First-principles data

compound	space group	system	theory	remark	result
bare Pt(111)	-	reaction Ru(chd)(CO)3 → C9H7O3Ru* + H* (by C-H scission; Ru(chd)(CO)3 = tricarbonyl(1,3-cyclohexadiene)ruthenium), 1.07 nm² cell, gas at 10 Pa	transition-state theory on optB88-vdW//r2SCAN+rVV10	r2SCAN+rVV10 missed its lab check on sticking probabilities; its electronic state is in doubt; the adsorbed molecule has a nearly broken bond; with estimated vibrations	Arrhenius activation energy of the reaction from the adsorbed state (250 °C) 0.66 eV; log10 of the rate constant of the reaction from the adsorbed state in s⁻¹ (250 °C) 6.7
reaction SiI<sub>2</sub>(g) + e⁻ → SiI⁻(g) + I(g)	-	-	CCSD(T)//ωB97X-D3(BJ)	not checked against measurements	thermochemical threshold energy at 0 K 1.23 eV
Ba-doped polar orthorhombic Hf<sub>0.5</sub>Zr<sub>0.5</sub>O<sub>2</sub> (Pca2₁) with Ba on 6.25% of cation sites and charge-compensating vacancies on 3.12% of O sites	-	ε<sub>biax</sub> = +2%, (111) film, one Hf<sub>15</sub>Zr<sub>15</sub>Ba<sub>2</sub>O<sub>62</sub> SQS, monodomain, axes: 1 long, 3 along P (P = 0 in fluorite)	r2SCAN+rVV10	not checked against measurements; the polar phase is strongly distorted	piezoelectric constant e31 -1.57 C/m²; piezoelectric constant e32 -1.86 C/m²; piezoelectric constant e15 -0.20 C/m²; piezoelectric constant e24 0.44 C/m²
Ge(001)-(2×1) with no spectator adsorbates around the reaction site	-	reaction SiH2* → SiH* + H* (decomposition of an adsorbed fragment; the group's H moves to a surface Ge atom that is bonded to its site) bridging neighbouring atoms of two dimers in one row (Ge and Sn), slab model with a 2.56 nm² lateral cell	transition-state theory on RPBE//r2SCAN+rVV10	r2SCAN+rVV10 missed its lab check on barriers; the surface rearranged as it relaxed	log10 of the rate constant of crossing the barrier in s⁻¹ (from the start of the path, 300 °C) 6.1; log10 of the rate constant of crossing the barrier in s⁻¹ (from the start of the path, 400 °C) 7.1; log10 of the rate constant of crossing the barrier in s⁻¹ (from the start of the path, 500 °C) 7.9
amorphous oxide with a metal composition of In:Ga:Zn = 1:3:2	-	O atom (bonded to 2 Ga and 1 Zn; 3.31 Å from the defect) at interstitial H (charge -1; as H on metal; nearest metals Ga at 1.6 Å, Ga at 2.5 Å, Zn at 2.8 Å, Zn at 2.9 Å and Zn at 3.4 Å)	HSE06 on r2SCAN geometries	such values missed their lab check; a learned potential made the glass; usually not the lowest form at this charge; includes a lasting rearrangement of the glass	quadrupole coupling C_Q of ¹⁷O 4.81 MHz
the reaction (CH3)3CNH2* → CH3C(CH2)(CH3)NH2* + H* on W(110)	-	-	harmonic transition-state theory on RPBE//rev-vdW-DF2	-	log10 of the forward rate constant in s⁻¹ (200 °C) 5.1; log10 of the forward rate constant in s⁻¹ (300 °C) 6.3; log10 of the forward rate constant in s⁻¹ (400 °C) 7.2; log10 of the backward rate constant in s⁻¹ (300 °C, per site at unit coverages) 3.0; log10 of the reaction probability per collision from the gas (300 °C) -7.5
reaction Mo(N(CH3)2)(NH)* → Mo(HN(CH3)2)N* on Mo/N-terminated β-Mo2N(001)	-	-	optB88-vdW//rev-vdW-DF2	the same calculation in rev-vdW-DF2 missed its lab check	activation barrier from the adsorbed reactant 2.27 eV
gas-phase reaction HfCl3(NEtMe) → HfCl3(NHMe) + C2H4	-	-	PBE0-D3(BJ)	not checked against measurements	reaction enthalpy at 298 K 99.6 kJ/mol; reaction entropy at 298 K and 1 bar 166 J/(mol K)
beta-trisilicon tetranitride	-	interstitial carbon, total magnetization (μB): 1 for q = -3, 0 for q = -4, metastable minimum for q = -3	HISS	one charge is never the lowest (negative U); the same atoms are lower as another defect; an unsure charge correction	mass-weighted displacement ΔQ between the charge states (-3/-4) 1.61 amu^½ Å; largest displacement of an atom between the charge states (-3/-4) 0.24 Å
*BHN(C(CH<sub>3</sub>)(NCH<sub>3</sub>))(CH<sub>3</sub>) → *BN(C(CH<sub>3</sub>)(NCH<sub>3</sub>))(CH<sub>3</sub>) + *H over Co(0001)	-	-	optB88-vdW//rev-vdW-DF2	the same calculation in rev-vdW-DF2 missed its lab check	activation barrier from the adsorbed reactant 0.00 eV
TiSi	Pnma	Ti on Si's site paired with interstitial Si, lowest such form found	RPBE + dilute-defect thermodynamics with r2SCAN vibrations	not checked against measurements	log10 of the equilibrium concentration per lattice site at 400 °C (stoichiometric crystal) -38.0; log10 of the equilibrium concentration per lattice site at 400 °C (0.2 at.% excess Si) -47.6; log10 of the equilibrium concentration per lattice site at 400 °C (0.2 at.% excess Ti) -28.3
V_Ga + H near the interface of an amorphous Al<sub>2</sub>O<sub>3</sub> film on amorphous InGa<sub>3</sub>Zn<sub>2</sub>O<sub>8</sub>	-	at a depth of 2.2 Å in amorphous InGa<sub>3</sub>Zn<sub>2</sub>O<sub>8</sub> from interface 1	HSE06 hybrid DFT	one site in one model; a metastable level; the glass itself may hold the carrier; the defect moves or rebonds away from this site; includes a wider rearrangement of the stack; this method missed its lab check	transition level above valence band of amorphous InGa3Zn2O8 (0/-1) 2.07 eV
SiCl3CH3 adsorbed on Si-terminated NbSi2(10-12)	-	-	rev-vdW-DF2	this method missed its lab check on binding energies	harmonic free energy of adsorption at 10 Pa (200 °C) 0.78 eV; harmonic free energy of adsorption at 10 Pa (300 °C) 1.02 eV; harmonic free energy of adsorption at 10 Pa (400 °C) 1.25 eV
short-circuited VN(111)/Pca2_1-Hf<sub>0.5</sub>Zr<sub>0.5</sub>O<sub>2</sub>(001)/VN(111) heterostructure with each electrode terminated by its V plane	-	t<sub>FE</sub> = 8 cation layers, ordered cations, B1-VN strained to the FE lattice, abrupt monodomain model, P vs. cubic fluorite	PBEsol with a finer k-mesh on r2SCAN+rVV10 geometries	the same calculation in r2SCAN+rVV10 missed its lab check; includes any change in the interface's bonding	change in the electron barrier on polarization switching (pointing away from the electrode minus toward it) -0.30 eV
Si(100)-p(2×2) (clean, buckled dimers)	-	surface Si atom (bonded to 3 Si, and to O of the adsorbate; 0.4 Å below the adsorbate-free surface's top heavy atom) beside intact adsorbed hexafluoroacetylacetone (enol), at a coverage of 0.85/nm²	PBEsol ΔSCF on r2SCAN+rVV10 geometries	its lab check passed, but had no case like this	core-level Si 2p3/2 binding energy (from the vacuum level of the adsorbate-free surface, calibrated to one measured line) 105.10 eV; core-level Si 2p3/2 binding-energy shift (relative to the substrate's own line) 0.76 eV
A-lanthanum sesquioxide	-	interstitial silicon (Si<sub>i</sub>) diffusion, path: the lowest for long-range travel within one plane, charge 0	HSE06 hybrid DFT	a rival form or path lies close; not checked against measurements	migration volume (positive if pressure raises the barrier) 2.4 Å³; slope of the migration barrier with tensile biaxial strain in the (001) plane 38 meV/%; slope of the migration barrier with tensile strain under uniaxial stress along [100] (minimum over orientations) -28 meV/%; slope of the migration barrier with tensile strain under uniaxial stress along [100] (maximum over orientations) 74 meV/%
fcc copper	-	niobium–vacancy pair, in the most stable geometry along its diffusion pathway	r2SCAN meta-GGA	a rival form or path lies close; the same calculation in PBEsol missed its lab check	lowest principal value of the elastic dipole (positive if it expands the crystal) 0.0 eV; middle principal value of the elastic dipole (positive if it expands the crystal) 3.8 eV; highest principal value of the elastic dipole (positive if it expands the crystal) 4.9 eV
gas-phase reaction GaMe2(OSiH3) → GaMe2 + OSiH3	-	-	a collision-limit estimate on PBE0-D3(BJ)	not checked against measurements	log10 of an upper bound on the high-pressure rate constant in s⁻¹ (200 °C) -32.4; log10 of an upper bound on the high-pressure rate constant in s⁻¹ (300 °C) -23.5; log10 of an upper bound on the high-pressure rate constant in s⁻¹ (400 °C) -17.3
Ru(0001)-(2×2) with 0.25 ML of O in hcp sites	-	surface Ru atom (bonded to H and 9 Ru, and to S of the adsorbate; 1.2 Å below the adsorbate-free surface's top heavy atom) beside the adsorbed product of the step H2S → SH* + H* (H2S dissociates at a bond to H), at a coverage of 0.99/nm²	r2SCAN+rVV10	the product may have lower forms	bond length Ru-H 2.04 Å; shortest bond length Ru-Ru 2.54 Å; longest bond length Ru-Ru 2.79 Å; bond length Ru-S (to the adsorbate) 2.59 Å
TaN(100) (cubic, clean, distorted)	-	surface Ta atom (bonded to H and 5 N, and to Si of the adsorbate; 0.4 Å below the adsorbate-free surface's top heavy atom) beside reacted SiH3(NiPr2) (split into C6H16NSi (on N and Ta) and H (on Ta)), at a coverage of 0.65/nm²	PBEsol ΔSCF on r2SCAN+rVV10 geometries	its lab check passed, but had no case like this; the thin slab distorts; the surface is metastable, as it has a lower form; the slab is probably too thin, so it may be 0.4 eV off; other products may be lower	core-level Ta 4f7/2 binding-energy shift (relative to the substrate's own line) -0.42 eV
TiO<sub>2</sub> (anatase, 16 f.u.) with 2 of the Ti sites occupied by Y and 1 of the O sites vacant	-	lowest in energy of the arrangements tried, cell shape and volume relaxed, space group P1	r2SCAN+rVV10	not checked against measurements; the anatase cell is probably only metastable	mean bond length of Y 2.207 Å; shortest bond of Y 2.102 Å; effective coordination number of Y 5.7; largest displacement of Y from its ideal site 0.08 Å; mean bond length of Ti 1.934 Å; shortest bond of Ti 1.814 Å
Al	Fm-3m	cleavage through a sheet of interstitial O in the (111) plane, 3.63 O per nm² or 1 per 4 primitive cells of the plane, neutral cell, cut between atomic planes 2.30 Å apart, with O on the relaxed surface after cleaving	r2SCAN meta-GGA	-	work function (of the face with O) 4.00 eV
SiClOH* → OH* + SiCl* on hex. MoSi<sub>2</sub>(10-11) (Si-term.)	-	-	optB88-vdW//rev-vdW-DF2	the same calculation in rev-vdW-DF2 missed its lab check	activation barrier from the adsorbed reactant 0.23 eV
bare TiN(100)	-	reaction [C2H3O2]* + Ru(PhEt)(Et-chd) → [C2H3O2]Ru(PhEt)* + Et-chd (Ru(PhEt)(Et-chd) = (1-ethyl-1,4-cyclohexadiene)(ethylbenzene)ruthenium) at a full inhibitor layer of acetic acid (bound by AcOH → C2H3O2* + ½ H2; 5.6 per nm²), 1.78 nm² cell	rev-vdW-DF2//r2SCAN+rVV10	not checked against measurements; from a constrained structure, not a true saddle	transition-state energy (relative to the separated reactants) 4.87 eV